Simulation summary

As1 Sc3 Te2 (C2/m); PBEsol; shear modulus 44 GPa; Young's modulus 111 GPa
Rb3BP2 (C2/c); HSE06; calculated band gap 2.34 eV